We ran PW91 on VSnO4 [I41md] (remark: doubtful: it includes the strain energy of another functional's geometry) and found that its energy relative to the composition-weighted average of VO2 and SnO2 in their P42/mnm forms is 65.60 meV per atom.